[r2SCAN] potassium methanoate (KHCO₂) [Cmcm]: shear elastic modulus = 11.1 GPa, Young's modulus = 28.8 GPa, Poisson coefficient = 0.29, ρ_calc = 2.04 g/cm³, hydrostatic bulk modulus = 22.4 GPa, AU = 0.43
[r2SCAN] Zr₅Zn₃ [P4/mmm]: shear elastic modulus = 43.4 GPa, Young's modulus = 115 GPa, Poisson coefficient = 0.32, ρ_calc = 6.81 g/cm³, hydrostatic bulk modulus = 106 GPa, AU = 1.9
[r2SCAN] VNi₅In [P4/mmm]: shear elastic modulus = 70.2 GPa, Young's modulus = 184 GPa, Poisson coefficient = 0.31, ρ_calc = 8.42 g/cm³, hydrostatic bulk modulus = 162 GPa, AU = 0.62
[r2SCAN] Y₃NiPdCuAl₃ [P-6]: shear elastic modulus = 40.7 GPa, Young's modulus = 107 GPa, Poisson coefficient = 0.31, ρ_calc = 5.60 g/cm³, hydrostatic bulk modulus = 94.6 GPa, AU = 0.31